Task: estimate the r2SCAN result for Sc4Zn3CdSn4 in Imm2 (remark: doubtful: the cell and its end members may not have kept one structure).
Answer: energy of mixing from ScZnSn and ScCdSn in the P63/mmc structure 9.309 meV/atom